r²SCAN+rVV10 run on clean CoSi2(111) surface with Si–Co–Si trilayer termination, surface Si atom (bonded to 3 Co and 2 Si, and to Cl of the adsorbate; level with the adsorbate-free surface's top heavy atom) beside reacted SnCl4 (split into Cl2Sn (on Co and Si) and 2 × Cl (on Co and Si)), θ = 0.91 nm⁻² (remark: other products may be lower) finished: min. Si-Co bond distance = 2.25 Å, longest Si–Co bond = 2.31 Å, length of the shortest silicon–silicon bond = 2.53 Å, maximum Si–Si bond length = 2.60 Å, length of the Si-Cl bond to the adsorbed species = 2.23 Å